First-principles data

Compound, Symmetry, Method, Remark, Onset of direct absorption at 1 per μm [eV], Calculated onset above band gap [eV], Onset of direct absorption at 10 per μm [eV], Direct absorption at 589 nm [per μm], Efficiency of an ideal solar cell 0.5 μm thick by direct absorption [%]
RbPr(CO3)2, C2/c, r2SCAN shifted to the HSE06 gap, 4f levels left out, 6.72, 0.74, 7.39, 0.00, 0.0
NpHo3Cs3S8, "R-3m, rhombohedral", r2SCAN+rVV10 shifted to the HSE06 gap, 4f levels left out, 2.96, 0.13, 3.87, 0.00, 4.2
RbLiThO3, Cmcm, r2SCAN shifted to the HSE06 gap, -, 5.72, 0.45, 6.39, 0.00, 0.0
Ba2ZnO3, C2/c, r2SCAN shifted to the HSE06 gap, -, 4.52, 0.11, 5.25, 0.00, 0.0
LiCsS, "P4/nmm, tetragonal", r2SCAN+rVV10 shifted to the HSE06 gap, -, 3.49, 0.03, 4.75, 0.00, 1.0
U2K5O4F9, "C2/c, monoclinic", r2SCAN shifted to the HSE06 gap + SOC, -, 5.45, 0.68, 5.98, 0.00, 0.0
KCaBO3, P63/mmc, r2SCAN shifted to the HSE06 gap, -, 6.41, 1.21, 7.74, 0.00, 0.0
V2O3F3, "C2, monoclinic", r2SCAN+U shifted to the HSE06 gap, -, 2.91, 0.13, 3.70, 0.00, 5.1
GaInK2F6, "R-3, rhombohedral", r2SCAN shifted to the HSE06 gap, -, 4.78, 0.25, 4.89, 0.00, 0.0
Co2ScSbO6, R3, r2SCAN+U shifted to the HSE06 gap, -, 4.25, 0.58, 4.96, 0.00, 0.0
Co2ZnSbO6, "P1, triclinic", r2SCAN+U shifted to the HSE06 gap, -, 3.23, 0.08, 3.31, 0.00, 2.6
C2HCl5, P21/c, r2SCAN+rVV10 shifted to the HSE06 gap, -, 6.43, 0.25, 6.64, 0.00, 0.0
TlCsSbF5, "Cmcm, orthorhombic", r2SCAN shifted to the HSE06 gap, -, 5.36, 0.01, 5.79, 0.00, 0.0
SrFeF4, C2/c, r2SCAN+U shifted to the HSE06 gap, -, 4.60, 0.76, 7.89, 0.00, 0.0
TlPaCl5, C2/c, r2SCAN+rVV10 shifted to the HSE06 gap, -, 4.44, 1.17, 6.34, 0.00, 0.4
Mg10Si3O14(OH)4, Pnnm, r2SCAN shifted to the HSE06 gap, -, 7.24, 0.13, 7.83, 0.00, 0.0